amorphous In2O3 containing an H_i defect
functional: HISS + transition-state theory with r2SCAN prefactors
remark: a learned potential made the glass; the activation energy is too high, to judge by measurements
standard deviation over samples of the activation energy of the defect's diffusivity at charge +1, 100 to 400 °C: 0.16 eV